{"formula": "amorphous SiO2 surface carrying 4.1 × 10¹⁴ OH/cm²", "case": "band of the O-H stretch of hydrogen-bonded OH bonded to Hf and Si (one mode per cell) at the reacting site before the step O-H* + O-Hf(OH)3* → (O)2Hf(OH)2* + H2O (earlier: HfCl4 binds at O-H and loses Cl as HCl, then H2O replaces the grafted group's Cl with OH, releasing HCl (three times)), slab model with a cell area of 1.5 nm²", "xc": "DFT (PBEsol)", "remark": "not checked against measurements; one small patch, and a learned potential made the glass", "IR intensity per cell from the dynamic dipole normal to the surface [km/mol]": 100}
{"formula": "β-Si3N4(0001) with 6.0 NH2/nm² and 6.0 NH/nm²", "case": "band of the rock of NH2 bonded to Si (mixed with the Si-N stretch of NH2 bonded to Si; motion of the slab's own bonds; the lower in wavenumber of 2 such; one mode per cell) at the reacting site after the step N-H* + HfBr4 → N-HfBr3* + HBr, slab model with a cell area of 1.5 nm²", "xc": "rev-vdW-DF2", "remark": "not checked against measurements; the product may have lower forms; less sure, as it couples to atoms that were held", "IR intensity per cell from the dynamic dipole normal to the surface [km/mol]": 0.0}
{"formula": "clean, 2×1-reconstructed (001) face of silicon", "case": "band of the Si-Si stretch of SiH2 bonded to Cl and Si (mixed with the motion of the slab's own bonds; one mode per cell) at the reacting site after the step SiH3Cl(g) → SiH2Cl* + H* (at the two atoms of one dimer (bare Si and bare Si)), slab model with a cell area of 2.4 nm²", "xc": "rev-vdW-DF2", "remark": "not checked against measurements; the product may have lower forms", "IR intensity per cell from the dynamic dipole normal to the surface [km/mol]": 0.3}
{"formula": "Ru(0001) with a (2×2) O adlayer at quarter-monolayer coverage in hcp hollows", "case": "band of the C-H stretch of CH bonded to two C and Pt (4 modes per cell) at the reacting site after the step Pt(MeCp)Me3 → C9H15Pt* + H* (Pt(MeCp)Me3 dissociates at a C-H bond of the ring's methyl), slab model with a cell area of 1.0 nm²", "xc": "r2SCAN+rVV10", "remark": "not checked against measurements; the product may have lower forms", "IR intensity per cell from the dynamic dipole normal to the surface [km/mol]": 0.2}
{"formula": "aminated monoclinic HfO2(001) with 3.8 bridging NH2 and 3.8 bridging OH per square nanometre", "case": "band of the scissor of NH2 bonded to two Hf (2 modes per cell) at the reacting site after the step N-H* + HfCl4 → N-HfCl3* + HCl, slab model with a cell area of 1.1 nm²", "xc": "rev-vdW-DF2", "remark": "not checked against measurements; the product may have lower forms", "IR intensity per cell from the dynamic dipole normal to the surface [km/mol]": 22}
{"formula": "amorphous InGaZnO4 surface carrying 6.9 × 10¹⁴ OH/cm²", "case": "band of the O-H stretch of hydrogen-bonded OH bonded to In and Zn (one mode per cell) at the reacting site after the step O-H* + O-AlMe2* → (O)2AlMe* + CH4 (earlier: AlMe3 monomer binds at O-H and loses Me as CH4), slab model with a cell area of 1.2 nm²", "xc": "rev-vdW-DF2", "remark": "not checked against measurements; one small patch, and a learned potential made the glass; the product may have lower forms", "IR intensity per cell from the dynamic dipole normal to the surface [km/mol]": 6.1}
{"formula": "Mo(110) with no preadsorbed species", "case": "band of the antisymmetric stretch of H bonded to B and Mo (mixed with the symmetric stretch of H bonded to B and Mo; one mode per cell) at the reacting site after the step BH3 → BH2* + H*, slab model with a cell area of 1.1 nm²", "xc": "r2SCAN+rVV10", "remark": "not checked against measurements; the product may have lower forms", "IR intensity per cell from the dynamic dipole normal to the surface [km/mol]": 3.8}
{"formula": "NH2/H-terminated AlN(10-10) (one NH2 on each surface Al, one H on each surface N)", "case": "band of the bend of NH bonded to three Al (the 4th highest in wavenumber of 4 such; one mode per cell) at the reacting site after the step N-H* + HfCl4 → N-HfCl3* + HCl, slab model with a cell area of 0.9 nm²", "xc": "DFT (PBEsol)", "remark": "not checked against measurements; the product may have lower forms; rough, from few k-points", "IR intensity per cell summed over both in-plane directions [km/mol]": 280}
{"formula": "Rh(111) with no preadsorbed species", "case": "band of the torsion of CH3 bonded to three Rh (one mode per cell) at the reacting site after the step InMe3 → InMe2* + Me*, slab model with a cell area of 1.0 nm²", "xc": "DFT (PBEsol)", "remark": "not checked against measurements; the product may have lower forms", "IR intensity per cell from the dynamic dipole normal to the surface [km/mol]": 0.0}
{"formula": "W(110) with no preadsorbed species", "case": "band of the antisymmetric deformation of CH3 bonded to Si and W (mixed with the umbrella of CH3 bonded to N; the higher in wavenumber of 2 such; 2 modes per cell) at the reacting site after the step SiMe3(NMe2) → SiMe3* + NMe2*, slab model with a cell area of 1.1 nm²", "xc": "rev-vdW-DF2", "remark": "not checked against measurements; the product may have lower forms", "IR intensity per cell from the dynamic dipole normal to the surface [km/mol]": 0.4}
{"formula": "amorphous Al2O3 surface carrying 7.2 × 10¹⁴ OH/cm²", "case": "band of the O-H stretch of OH bonded to Al (the lower in wavenumber of 2 such; one mode per cell) at the reacting site before the step O-H* + HfCl4 → O-HfCl3* + HCl, slab model with a cell area of 1.1 nm²", "xc": "DFT (PBEsol)", "remark": "not checked against measurements; one small patch, and a learned potential made the glass; other bonds also changed, which the equation doesn't show", "IR intensity per cell from the dynamic dipole normal to the surface [km/mol]": 27}
{"formula": "uncovered MgO(100)", "case": "band of the rock of CH3 bonded to N (the highest in wavenumber of 3 such; one mode per cell) at the reacting site after the step SiMe3(NMe2) → SiMe3* + NMe2*, slab model with a cell area of 1.4 nm²", "xc": "HSE06-D3(BJ)", "remark": "not checked against measurements; the product may have lower forms", "IR intensity per cell from the dynamic dipole normal to the surface [km/mol]": 5.6}